* BaAu2SiSe4 (space group C2221): r2SCANh ΔEf -0.9 eV per atom